DFT results

[DFT-r2SCAN] FrLiS in Cmcm, #63: V/N = 36.7 A^3/atom
[vdW-DF2] SbNO in I212121: calculated minimum direct band gap = 0.995 eV
[revTPSS] InAl₃As₂Sb₂ in R3m, #160, at 3 GPa: calculated minimum direct band gap = 0.765 eV
[DFT (LDA)] Mg₂HfO₄ in C2/m, #12: V/N = 12.5 A^3/atom
[DFT-PBEsol] Pd₂InAl in Fm3̄m, #225: formation energy per atom = -0.65 eV per atom
[DFT-r2SCAN] Rh₂Cu₃ in I4/mmm, #139, at 4 GPa (remark: doubtful): total magnetic moment per atom = 0.33 Bohr magnetons per atom
[DFT-PBEsol] CdMn₂SnO₆ in R3, #146: total magnetic moment per atom = 0.80 Bohr magnetons per atom
[DFT-PBEsol] ScZrSnN in P6₃mc, #186, on the lattice of ScTiSnN: electron-phonon resistivity at 300 K = 14.6 μΩ-cm
[DFT-HSE06] K₄NiSb₂S₈ in P1̄, #2: formation energy per atom = -0.81 eV per atom
[DFT-HSE06] Nb₃C₂As in P6₃/mmc, #194: V/N = 13.0 A^3/atom
[PET-OMat-S (machine-learned potential)] AgPdGa in P6̄m2, #187 (remark: without LO-TO splitting): highest optical phonon frequency at Γ = 203 cm^-1
[rVV10] Sn2Bi2Te5 in P-3m1 (remark: without LO-TO splitting): highest optical phonon frequency at Γ = 131 cm^-1
[DFT-PBEsol] KIrSe₂ in P3̄m1, #164: elastic Debye temperature θD = 257.6 K
[DFT-r2SCAN] SnPbCl₄ in P1̄, #2: average electron effective mass = 0.70 m0
[DFT (LDA)] Sn₆SiS₂O₆ in R3m, #160 (remark: doubtful: it includes the strain energy of another functional's geometry): mixing enthalpy with respect to F4̄3m Sn₆SiO₈ and F4̄3m Sn₆SiS₈ = 14.48 meV/atom
[optB88-vdW] YTaAl in P4/nmm, #129: mean density of states in a window of roughly ±0.2 eV centred on EF = 0.832 states/eV per atom
[r2SCAN+SOC] Pb₂Sn₃HgSe₆ in Cm, #8 (remark: doubtful: it includes the strain energy of another functional's geometry): formation energy per atom = -0.42 eV per atom
[DFT-r2SCAN] RhAsSe in P2₁3, #198, at 20 GPa (remark: without LO-TO splitting): highest optical phonon frequency at Γ = 327 cm^-1
[DFT-HSE06] NbMnRuIr in F-43m, +1% biaxial strain in the (111) plane: calculated bandgap energy = 0.00 eV
[HSE06+D3] SbF3 in Ama2: calculated minimum direct band gap = 6.098 eV
[DFT-PBEsol] Sc₂AsSe in Pmmn, #59 (remark: without LO-TO splitting): highest optical phonon frequency at Γ = 274 cm^-1
[DFT (LDA)] Zr₃Au₂In in P4/mmm, #123: formation energy per atom = -0.53 eV per atom
[DFT-r2SCAN] Sc₃GeTe₂ in P3̄m1, #164, on the lattice of Y3GeTe2: ab-plane electron-phonon resistivity at room temperature = 59.53 μΩ-cm, ρph(300 K) along c = 70.92 μΩ-cm, total EPC strength λ = 0.349, electron mean free path at room temperature = 4.204 nm
[DFT-PBEsol] Mg2ScZn6 in P6/mmm: mean density of states in a window of roughly ±0.2 eV centred on EF = 0.498 states/eV per atom, VRH shear modulus G = 35.92 GPa, VRH-averaged elastic modulus E = 92.45 GPa, elastic tensor component C11 = 145.3 GPa, elastic tensor component C12 = 53.47 GPa, elastic tensor component C13 = 42.43 GPa
[DFT-r2SCAN] TiZr₃SSe₇ in P3m1, #156: calculated minimum direct band gap = 0.405 eV
[PET-OMat-S (machine-learned potential)] Cr₂Ir in Fd3̄m, #227: lowest optical-branch frequency at the BZ center (negative for an imaginary mode) = 131.9 cm^-1
[DFT-HSE06] SnGe₄C₇ in P3m1, #156: V/N = 11.5 A^3/atom
[DFT-HSE06] NaAgF₆ in R3̄, #148, +2% uniaxial strain along [1-100]: calculated minimum direct band gap = 3.610 eV
[BLYP] Ba₂NF in R3̄m, #166: calculated bandgap energy = 1.32 eV
[PET-MAD-S 1.6 (machine-learned potential)] BaGeTe₂ in R3̄m, #166: bulk modulus B = 42 GPa
[DFT-HSE06] Pd7Zn in I4/mmm (remark: without LO-TO splitting): highest optical phonon frequency at Γ = 227 cm^-1
[DD-PBE0] BN in Fmm2, #42, +1% biaxial strain in the (010) plane: calculated bandgap energy = 5.20 eV [measured: unstrained BN (hexagonal, P63/mmc): band gap 5.9 eV]